beta-N$_4$Si$_3$, Cd on the Si site, spin magnetic moments of 1 and 0 μB in charge states -1 and -2, respectively by r2SCAN (remark: such values missed their lab check) => effective phonon energy (charge -1, along the -1/-2 configuration coordinate) 49 meV, relaxation energy (charge -2, from the geometry of charge -1) 0.72 eV, Huang Rhys factor (charge -2, from the geometry of charge -1) 10, effective phonon energy (charge -2, along the -1/-2 configuration coordinate) 61 meV, emission width at 0 K (electron capture at charge -1) 0.58 eV
GaInO$_4$Zn (P2/m), O self-interstitial, no cation disorder, net spin moment per supercell 0 μB in charge state +2 and 1 μB in charge state +1 by r2SCAN (remark: one charge would lose its carrier to a band; one vibration describes it poorly; such values missed their lab check) => effective phonon energy (charge +2, along the +2/+1 configuration coordinate) 35 meV, effective phonon energy (charge +1, along the +2/+1 configuration coordinate) 27 meV